{"compound": "Zn3Pd2Ca", "space_group": "#191", "method": "r2SCAN", "states at the Fermi level [per eV per atom]": 0.39}